Ge2Si (P3m1), -1.5% biaxial strain in the (0001) plane by HSEsol → calculated band gap Eg 0.88 eV
ordered Sn0.125Si0.375Ge0.5 (P3m1, #156) by PBEsol+SOC (remark: doubtful: it includes the strain energy of another functional's geometry) → ΔEf 0.08 eV/atom
PbTa2O6 (lead metatantalate) (P4/mmm, #123) by HLE16 → calculated band gap Eg 2.12 eV
Mo4NiNb3 (P4/mmm, #123) by GGA-PBEsol → stiffness matrix element C33 385.8 GPa, stiffness matrix element C44 66.27 GPa, VRH Poisson's ratio 0.340, longitudinal wave speed cL in a polycrystal 5.996 km/s, shear sound speed (polycrystalline) 2.956 km/s, Debye temperature from elastic wave velocities 396.4 K
AuAg3TeSe (R3, #146), (0001) plane strained biaxially by -1.6% by r²SCAN → cell volume per atom 23.5 Å^3/atom
CaHg2 (C2/m) by r²SCAN-L (remark: doubtful) → average DOS within approximately ±0.4 eV of the Fermi level 0.480 states/eV per atom
AlOCl (Pmmn) by rev-vdW-DF2 → calculated Eg^dir 5.915 eV
CdLi2SiS3Te (Cm, #8) by r²SCAN+D3(BJ) (remark: doubtful: it includes the strain energy of another functional's geometry) → ΔEf -1.02 eV/atom
wurtzite ZnO (P63mc), -2% biaxial strain in the (10-10) plane by r²SCAN → lowest optical-branch frequency at the BZ center (negative for an imaginary mode) 88.57 cm⁻¹
BaSrCdAs2 (Cmc21) by PET-OMAD-S+D3(BJ) (machine-learned potential) → lowest optical-branch frequency at the BZ center (negative for an imaginary mode) 63.02 cm⁻¹, isotropic average of the lattice thermal conductivity tensor at room temperature 1.857 W/m-K, average lattice thermal conductivity of the isotopically pure crystal at room temperature 1.863 W/m-K
PtRhIrTi (Pmmm, #47), uniaxially strained by -3% along [100] by HSE06 (remark: without LO-TO splitting) → ω_max(Γ) 241 cm⁻¹
Zn5S2SeTe2 (R3m, #160), +1.5% [1-100] uniaxial strain, lateral dimensions fixed by Stillinger-Weber (force field) (remark: without LO-TO splitting) → ω_max(Γ) 432 cm⁻¹